Computed values

DFT-r2SCAN run on Mn₄C (Pm-3m), on the lattice of Mn4N finished: mean distance to the nearest neighbour = 2.157 Å, mean distance from the C site to its 6 nearest neighbours = 1.992 Å
DFT-r2SCAN run on YZrTiNi₉ (R3m), +2% biaxial strain in the (0001) plane, other dimensions held finished: mean distance to the nearest neighbour = 2.490 Å, shortest distance from Ti to its first shell of neighbours = 2.748 Å, longest distance from Ti to its first shell of neighbours = 3.233 Å
DFT-r2SCAN run on Mo₂P (dimolybdenum phosphide) (I4/mcm), on the lattice of Mo2B finished: mean distance to the nearest neighbour = 2.388 Å, mean distance from the P site to its 10 nearest neighbours = 2.390 Å
DFT-r2SCAN run on IrPtNi₃Al₅ (P4mm), +2.4% biaxial strain in the (001) plane, other dimensions held finished: mean distance to the nearest neighbour = 2.566 Å, shortest distance from Al to its first shell of neighbours = 2.531 Å, longest distance from Al to its first shell of neighbours = 3.316 Å
r2SCAN+rVV10 run on Nb₂WReS₈ (Pmm2), on the lattice of Nb2WReSe8 finished: mean distance to the nearest neighbour = 2.463 Å, mean distance from the S site to its 3 nearest neighbours = 2.470 Å
DFT-PBEsol run on InSbSeTe₂ (C2), on the lattice of BiSbSeTe2 finished: mean distance to the nearest neighbour = 2.797 Å, mean distance from the In site to its 4 nearest neighbours = 2.880 Å
HSE06+D3 run on TeI₄ (tellurium tetraiodide) (I4₁/amd), +2.4% biaxial strain in the (001) plane, other dimensions held finished: mean distance to the nearest neighbour = 2.851 Å, shortest distance from Te to its first shell of neighbours = 2.751 Å, longest distance from Te to its first shell of neighbours = 2.758 Å
HSE06+D3 run on CH₄ (methane) (I-43m), at 0.5 GPa finished: mean distance to the nearest neighbour = 1.088 Å, shortest distance from C to its first shell of neighbours = 1.088 Å, longest distance from C to its first shell of neighbours = 1.088 Å
DFT-r2SCAN run on NbSeTe, two-dimensional structure finished: mean distance to the nearest neighbour = 2.672 Å, height between the outermost atoms = 3.463 Å, lattice constant a = 3.599 Å, mean distance from the Nb site to its 6 nearest neighbours = 2.708 Å
DFT-r2SCAN run on Pb₄SrTe₅ (R-3m), +1.6% biaxial strain in the (0001) plane, other dimensions held finished: mean distance to the nearest neighbour = 3.318 Å, shortest distance from Sr to its first shell of neighbours = 3.371 Å, longest distance from Sr to its first shell of neighbours = 3.371 Å
r2SCAN+D3(BJ) run on Ti₂S₂TeSe (Pmc2₁), on the lattice of Sn2S2TeSe finished: mean distance to the nearest neighbour = 2.492 Å, mean distance from the Ti site to its 6 nearest neighbours = 2.615 Å
DFT-r2SCAN run on V₂Fe (I4/mmm), on the lattice of V2Ru (remark: doubtful) finished: mean distance to the nearest neighbour = 2.563 Å, mean distance from the Fe site to its 8 nearest neighbours = 2.563 Å